Simulation summary

[PBE+D3(BJ)] B2 CdSr (remark: without LO-TO splitting): highest Γ-point phonon frequency = 108 cm⁻¹